Computed values

compound  symmetry  case  theory  remark  workfunction [eV]  measured
CaPd2As2  -  (100) film, about 9 Å thick (on the ordered crystal's own axes), with Si for the outermost As  GGA-PBE  -  4.1  -
SrCa5  C2/m  (100)-oriented surface, film thickness 13.0 Å  GGA-PBE  -  2.9  -
B20 RuGe  P213  (001) surface, 4.8 Å film  LDA  -  5.0  -
rock-salt InN  Fm-3m  (001)-oriented surface, film thickness 9.4 Å  LDA  doubtful  4.7  -
HfTeS2  P21/m  sheet, 2 layers  r²SCAN+rVV10  -  4.8  -
Cu2Sb  P4/nmm  (001) surface, 6.1 Å film  GGA-PBE  -  4.7  -
rutile-type PdF2  P42/mnm  (100) surface, 4.8 Å film  GGA-PBEsol  -  6.5  -
AlWMo  I4mm  (100)-oriented surface, film thickness 6.5 Å  GGA-PBEsol  -  4.1  -
PNbS4  I-4  (100)-oriented surface, film thickness 14.1 Å  HSE  doubtful: the cells may differ in a second way, such as a distortion that only some of them made, so their differences needn't come from the stated change  5.6  -
ZrPtSi  Pnma  (010)-oriented surface, film thickness 5.9 Å  GGA-PBE  -  4.4  -
TaWMo2Si8  Cmm2  (010) surface, 7.9 Å film  GGA-PBE  -  4.4  -
SnSTe  P3m1  sheet, 3 layers  r²SCAN+rVV10  doubtful  5.0  -
MnP-type NiSi  Pnma  (001)-oriented surface, film thickness 8.4 Å  GGA-PBE  -  4.5  NiSi (Pnma): work function 4.84 eV
δ′-NbN  P63/mmc  (11-20)-oriented surface, film thickness 7.5 Å  GGA-PBE  -  3.9  NbN (phase not stated): work function 3.92 eV
WMoSi4  -  (010) film, film thickness ca. 8 Å, Miller indices {001} in the underlying tetragonal lattice, Al substitution at the outermost Si positions  GGA-PBEsol  -  3.3  -
MoN  P63/mmc  (10-10)-oriented surface, film thickness 7.4 Å  GGA-PBE  -  4.7  MoN (phase not stated): work function 5.33 eV (capacitor top electrode material)